DFT results

SevenNet-l3i5 (machine-learned potential) predicts that a (100)-oriented surface of tetragonal Zn5Se4Te in I-4m2 (4.1 Å thick) has a surface energy of 0.25 J/m2.

PBEsol gives orthorhombic Mg3FeSi2O8 in Pmc2_1 a lattice constant a of 6.025 Å, a lattice constant b of 4.759 Å, a lattice constant c of 10.22 Å, a density of 3.545 g/cm³, a mean distance to the nearest neighbour of 1.762 Å and a mean distance from Fe to its 6 nearest neighbours of 2.159 Å.

PBE predicts that a neutral Cd-on-Zn antisite (site 2 of 2) in MgCdZn4O6 in P2/m (24-atom cell, from the pure elements) (remark: doubtful: it includes the strain energy of another functional's geometry) has a defect formation energy of 1.47 eV.

r2SCAN gives a (001)-oriented surface of ST12 Ge (slab thickness 10.5 Å, H-passivated) an electron affinity of 3.79 eV.

r2SCAN gives orthorhombic ZrTiNbN3 in Imm2 an energy of formation of -1.69 eV/atom.

MACE-MPA-0+D3(BJ) (machine-learned potential) predicts that Ga at the Mg position in wurtzite MgO (1 out of 18) has a substitution energy of 2.36 eV.

PBE gives a (11-20)-oriented surface of hexagonal LuAuGe in P6_3mc (4.3 Å thick) (remark: doubtful: it includes the strain energy of another functional's geometry) a surface energy of 1.19 J/m2.

r2SCAN predicts that a (110)-oriented surface of rocksalt ScS in Fm-3m (7.3 Å thick) has a work function of 3.05 eV.

PBEsol gives the (11-20) surface of BaAlSi in P-6m2 (8.6 Å film) a density of states within about 0.2 eV of the Fermi level of 0.607 states/eV per atom.

PBE+D3(BJ) gives As at the Te position (site 1 of 2) in trigonal In3GaTe2Se2 in P3m1 (1 out of 8) (remark: doubtful: the moment doesn't fit the electron count, so bands are partly filled on this k-mesh) a net spin moment of the cell of 0.783 μB and a largest spin moment on one atom of 0.062 μB.

LDA predicts that Ge at the P position in rhombohedral Al2NP in R3m (25% Ge-doped) (remark: doubtful) has a net spin moment of the cell of 0.000 μB and a largest spin moment on one atom of 0.000 μB.

PET-MAD-S 1.6 (machine-learned potential) gives the (11-20) surface of MgSiN2 in R-3m (5.7 Å film) a surface energy of 1.87 J/m2.

PBE+D3 gives monoclinic CsKPbO3 in P2_1/m (remark: doubtful: it includes the strain energy of another functional's geometry) an energy of mixing from Cs2PbO3 and K2PbO3 in the Cmcm structure of -20.46 meV/atom.

PBEsol predicts that a nanosheet of HfSn3S4Se4 has an electron affinity of 5.84 eV.

LDA predicts that a neutral Fe vacancy (next to 4 B, 3 Co and 8 Fe) in orthorhombic Fe3CoB2 in Fmm2 (biaxial ε∥ = +1.6% on (010) ≡ {110}_tet, 24 atoms/cell, μi from the pure elements) has a defect formation energy of 2.44 eV.

AM05 gives C substituting for As (site 3 of 3) in Al5PAs3Sb in R3m (1 in 12) (remark: doubtful) a net spin moment of the cell of 0.004 μB and a largest spin moment on one atom of 0.001 μB.

MS2 gives monoclinic AlGaAs2 in Cm a volume of 23.0 Å³/atom.

MACE-MPA-0 (machine-learned potential) predicts that the (100) surface of W3GeSi5 in Fmm2 (6.8 Å film) has a surface energy of 1.82 J/m2.

PBEsol gives orthorhombic Si2CGe in Pmn2_1 a density of states within about 0.2 eV of the Fermi level of 0.184 states/eV per atom.

PET-OMat-S (machine-learned potential) predicts that monoclinic La2Pt3AuSn2Si2 in C2 (remark: doubtful: the cell and its end members may not have kept one structure) has an energy of mixing from La2Pt3AuSi4 and La2Pt3AuSn4 in the C2 structure of 86.40 meV/atom.

HSE06 predicts that neutral antisite Ge on the Si sublattice (site 3 of 9) in rhombohedral GeSi9 in R3m (30-site supercell) has a calculated widest gap near the Fermi level of 1.118 eV and a calculated gap between filled and empty levels of 1.118 eV.

r2SCAN gives Sb at the Pb position in trigonal PbGe11 in P3m1 (1 out of 4) a density of states within about 0.4 eV of the Fermi level of 0.119 states/eV per atom.

LDA gives a neutral H interstitial in fluorite-type SrCl2 (24-site supercell) a net spin moment of the cell of 1 μB and a largest spin moment on one atom of 0.477 μB.

PBEsol gives neutral antisite Te on the Cd sublattice in rhombohedral PbCdTe2 in R-3m (28-site supercell) a density of states within about 0.4 eV of the Fermi level of 0.270 states/eV per atom.